| formula | space group | case | functional | remark | result | measured |
|---|---|---|---|---|---|---|
| UFe5Si3 | P4/mmm | - | PBEsol+SOC | doubtful | magnetic moment per atom 0.3 μB per atom | - |
| trigonal Cs2PuCl6 | P-3m1 | - | PBEsol+SOC | - | calculated E_gap 0.3 eV | - |
| YScIn2N4 | R3m | - | MACE-MPA-0 (machine-learned potential) | - | volume 13 A^3/atom | - |
| rhombohedral Al6MoO12 | R-3 | - | HSE06 hybrid DFT | - | calculated Eg^dir 3.979 eV | - |
| orthorhombic Ti2Pt3Ni3 | Pmmm | - | M11-L | doubtful: the average over energy may be far from the value at the Fermi level itself, and can even change the other way | density of states N(E) averaged over approximately EF ± 0.2 eV 0.689 states/eV per atom | - |
| CsRbH2 | P4/mmm | +2.4% biaxial strain in the (110) plane | HSE06@PBE | - | calculated E_gap 3.4 eV | - |
| orthorhombic Ga4N2PSb | Amm2 | - | TM | doubtful: it includes the strain energy of another functional's geometry | formation energy per atom 0.0 eV/atom | - |
| tetragonal YAg2Ga2 | I4/mmm | - | PET-OMAD-S (machine-learned potential) | - | elastic stiffness constant C44 42.64 GPa; νH 0.351; polycrystalline longitudinal elastic wave velocity vl 4.101 km s⁻¹; isotropic aggregate VS 1.964 km s⁻¹; Debye temperature from elastic wave velocities 246.9 K | - |
| cubic FeN | F-43m | constrained to the ZnN lattice | DFT (PBEsol) | - | density of states N(E) averaged over approximately EF ± 0.2 eV 0.909 states/eV per atom; mean Fermi speed 2.879 10⁵ m/s; VRH shear modulus G 66.00 GPa; polycrystalline Young's modulus (Hill) 157.8 GPa; elastic stiffness constant C11 169.2 GPa; elastic stiffness constant C12 45.11 GPa | - |
| Li5BiO5 | C2/m | - | TASK | - | CBM effective mass 0.72 m_0 | - |
| monoclinic PdAu2 | C2/m | uniaxial [010] strain of -1.2% | TM | - | density of states N(E) averaged over approximately EF ± 0.2 eV 0.361 states/eV per atom | - |
| orthorhombic CuSiO3 | Pmma | - | r²SCAN+rVV10 | not the ground state | highest spin moment of any atom 0.696 μ_B | - |
| orthorhombic FePt2Pd | Pmmm | - | HSE06 hybrid DFT | without LO-TO splitting | ω_max(Γ) 208 cm-1 | - |
| tetragonal Co2Pd2Cu | I4mm | - | DFT (PBEsol) | - | calculated E_gap 0.0 eV | - |
| orthorhombic Y6HgIn5 | Cmmm | - | r2SCAN meta-GGA | - | density of states N(E) averaged over approximately EF ± 0.4 eV 0.548 states/eV per atom | - |
| monoclinic Al2Te5 | C2/c | - | rev-vdW-DF2 | doubtful: it includes the strain energy of another functional's geometry | formation energy per atom -0.3 eV/atom | - |
| orthorhombic ordered In0.5Al0.5Bi | Amm2 | - | MACE-MPA-0 (machine-learned potential) | - | bulk modulus K 34 GPa | - |
| orthorhombic Nb2Ni | Fmmm | Fmmm site ordering | DFT-LDA | - | calculated E_gap 0.0 eV | - |
| TiNiGe | P-62m | -1.6% biaxial strain in the (10-10) plane | r2SCAN meta-GGA | - | cell parameter along the c axis 3.639 Å; mass per unit volume 7.354 g/cc; average nearest-neighbor distance ⟨dNN⟩ 2.438 Å; shortest bond length from Ni to its first coordination sphere 2.355 Å; longest Ni bond length in the first coordination shell 2.944 Å; out-of-plane strain ε⊥ for the (10-10) orientation 1.540 % | unstrained TiNiGe (NiTiSi type, Pnma): density 7.11 g/cm³ (293 K, X-ray density, X-ray diffraction) |
| TiNi3Au2 | Cmmm | - | BEEF-vdW | - | formation energy per atom -0.2 eV/atom | - |
| tetragonal Ag5Au3 | P4/mmm | - | EAM (force field) | - | softest optical mode frequency at q = 0 (negative if unstable) 35.66 cm-1 | - |
| hexagonal Cr4AlN3 | P63/mmc | - | PBEsol+SOC | - | magnetic moment per atom 1.0 μB per atom | - |
| monoclinic BaSrGeAs2 | P21 | - | r2SCAN meta-GGA | - | shortest bond length from Ba to its first coordination sphere 3.235 Å; longest Ba bond length in the first coordination shell 3.795 Å | - |
| tetragonal AgAlZrTe4 | I-4 | - | MACE-MPA-0 (machine-learned potential) | without LO-TO splitting | ω_max(Γ) 250 cm-1 | - |
| monoclinic Sn3Ge5Si6 | Cm | - | SG4 | - | density of states N(E) averaged over approximately EF ± 0.4 eV 0.107 states/eV per atom | - |
| NbV3O8 | P2/m | - | DFT (PBEsol) | - | density of states N(E) averaged over approximately EF ± 0.4 eV 0.505 states/eV per atom; spin polarization ratio near the Fermi energy 80.26 %; highest spin moment of any atom 1.401 μ_B | - |
| trigonal S | P3221 | uniaxial [0001] strain of +1.5% | DFT-LDA | - | calculated E_gap 1.9 eV | unstrained S (Fddd): band gap 2.5 eV |
| cubic TaZn7 | Fm-3m | uniaxial [111] strain of -1.5% | optB88-vdW | - | density of states N(E) averaged over approximately EF ± 0.2 eV 0.295 states/eV per atom | - |
| triclinic Zn2HgTe3 | P1 | - | r2SCAN meta-GGA | - | volume 28 A^3/atom | - |
| cubic FeIrNiGa | F-43m | - | TM | - | formation energy per atom -0.3 eV/atom | - |
| C3H3N7S3 | P-1 | - | r²SCAN+D3(BJ) | doubtful | directionally averaged hole effective mass (harmonic mean) 4.862 m_0 | - |
| Ba2CdO3 | I4/mmm | on the lattice of Sr2CdO3 | r2SCAN meta-GGA | doubtful | CBM effective mass 0.60 m_0 | - |